Simulation summary

r2SCAN meta-GGA run on FrK2F3 (P-3m1, #164), +1.2% axial strain in the [0001] direction finished: atomic volume = 22.1 A^3/atom
rSCAN run on Cs3F2Br (P-3m1, #164), biaxially strained by -1.5% in the (10-10) plane finished: computed direct gap E_g,dir = 4.800 eV
GGA-PBEsol run on SrMgLaIn (P4mm) finished: elastic Debye temperature θ_D = 192.6 K
SCAN run on ScPtCuIn (F-43m, #216) finished: ΔH_f = -0.79 eV per atom
vdW-DF-cx run on MoPt2 (Immm, #71) finished: min. optical phonon freq. at Γ (imag. as negative) = 112.8 cm⁻¹
r²SCAN+SOC run on YZrBi (I4/mmm, #139) finished: atomic volume = 26.5 A^3/atom
WC run on LaAuS2 (C2/m, #12) finished: m_e* = 0.41 m0
DFT-LDA run on rock-salt CaO (Fm-3m), -1.6% uniaxial strain along [110] finished: low-frequency dielectric constant = 14.6; vs experimental value: unstrained CaO (Fm-3m): static permittivity = 11.6
GGA-PBEsol run on Cs2SiS3 (C2/m, #12), -0.75% axial strain in the [010] direction finished: min. optical phonon freq. at Γ (imag. as negative) = 28.73 cm⁻¹, orientationally averaged electronic relative permittivity ε_r,∞ = 3.640, orientationally averaged refractive index in the long-wavelength limit = 1.908
r2SCAN meta-GGA run on wurtzite CdSe (P63mc) finished: cell length a = 4.347 Å, lattice constant c = 7.090 Å, mass density = 5.479 g/cm³, nearest-neighbor distance averaged over all atoms = 2.659 Å, mean interatomic distance between selenium and its 4 nearest neighbouring atoms = 2.661 Å; vs experimental value: a = 6.05 Å, density = 5.66 g/cm³ (cadmoselite, wurtzite type, X-ray density)
GGA-PBEsol run on AgCuZnSiTe2Se2 (P1, #1) finished: ΔH_f = -0.22 eV per atom
r²SCAN+D3(BJ) run on Hf2TiSe6 (P-3m1, #164), same cell size and shape as Hf2TiS6 finished: nearest-neighbor distance averaged over all atoms = 2.589 Å, average distance from the Se site to its 3 nearest neighbors = 2.589 Å